[HSE06] SnTe4Tl2Zn (I-42m, tetragonal): calculated least direct gap = 0.85 eV, calculated band gap with spin-orbit coupling = 0.68 eV
[r2SCAN] Ba24CuMo7O48 (P1) (remark: the magnetic order is undecided): largest atomic moment = 0.53 μB, magnetisation = 0.01 T, lead of parallel spins over the best other order = 0.0 meV per magnetic atom
[r2SCAN+rVV10] defect chalcopyrite zinc aluminum telluride: density = 4.89 g/cm³, energy above competing phases = -23 meV/atom, cohesive energy = 3.28 eV/atom [experiment: density = 4.95 g/cm³ (defect chalcopyrite, structure uncertain)]
[r2SCAN] LaNiO6Te (C2, monoclinic) (remark: the magnetic order is undecided): magnetic moment = 0.1 μB/atom
[the study of adsorption in HSE06+D4 (starting from r2SCAN+rVV10's structures)] (010)-oriented Ag2HgSe3SiTe surface (Cm, monoclinic): adsorption energy of CO by HSE06+D4 = -0.53 eV
[r2SCAN] CoGeTh (Pnma, orthorhombic): shear modulus = 58 GPa, Young's modulus = 144 GPa
[HSE06] Hf15ReO32 (P1): calculated band gap = 2.0 eV
[r2SCAN+U] Ba2Co4La2O11 (Pmmm, orthorhombic): formation energy = -2.3 eV/atom